Computed values

At the r²SCAN ΔSCF on HSE06 geometries level, an O atom (bonded to 2 Si at 1.64 Å with an angle of 124°; 2.7 Å from the defect's centre; 3.6 Å into the amorphous SiO2 from the interface) at a Si dangling bond (backed by three O) with added OH (charge 0; 4.5 Å into the amorphous SiO2 from the interface) in a stack of SiO2/Si(110) (remark: atoms' shifts narrowly missed their lab check; one small model of the interface) shows an O 1s binding energy shift relative to the average inside the defect-free amorphous SiO2 of 0.13 eV.